Simulation summary

| formula | space group | theory | result |
|---|---|---|---|
| calcium platinum tungsten oxide (CaPtWO₆) | P312 | DFT-PBEsol | C13 75.07 GPa; C33 106.0 GPa; C44 43.28 GPa; Poisson's ratio ν_H in the Hill approximation 0.321; polycrystalline longitudinal sound velocity 4.718 km/s; polycrystalline transverse sound velocity 2.423 km/s |
| BaSrSbI | R3m | HISS | C13 14.22 GPa; C33 30.21 GPa; C44 12.83 GPa; Poisson's ratio ν_H in the Hill approximation 0.259; polycrystalline longitudinal sound velocity 2.953 km/s; polycrystalline transverse sound velocity 1.685 km/s |
| Al3As2Sb | P3m1 | DFT (LDA) | C13 33.99 GPa; C33 134.4 GPa; C44 33.70 GPa; Poisson's ratio ν_H in the Hill approximation 0.258; empirical-model Hv 5.789 GPa; polycrystalline longitudinal sound velocity 5.412 km/s |
| intermetallic VRuCo₂ | P4/mmm | DFT-PBEsol | C13 208.8 GPa; C33 437.2 GPa; C44 211.8 GPa; Poisson's ratio ν_H in the Hill approximation 0.272; polycrystalline longitudinal sound velocity 7.072 km/s; polycrystalline transverse sound velocity 3.959 km/s |